Calculated properties

Within DFT (PBEsol), Ge4YZr2 [Immm, No. 71] is found to have a density of states within about 0.2 eV of the Fermi energy of 0.444 states/eV per atom.
Within rev-vdW-DF2, hexagonal boron nitride (-1.2% axial strain in the [1-100] direction) (remark: doubtful) is found to have a hole eff. mass (directional harmonic avg.) of 0.969 m0.
Within DFT-LDA, FeCo3Si2 [C2/m] (remark: doubtful: it includes the strain energy of another functional's geometry) is found to have a formation energy of -0.49 eV per atom.
LiAgAl2Se4 [I-42m] was studied in r2SCAN meta-GGA, where its elastic tensor component C33 equals 67.47 GPa, its elastic tensor component C44 equals 17.79 GPa, its Hill-averaged Poisson ratio equals 0.339, its speed of sound (longitudinal, polycrystalline) equals 4.200 km s⁻¹, its polycrystalline shear wave velocity equals 2.075 km s⁻¹ and its Debye temperature (elastic) equals 241.1 K.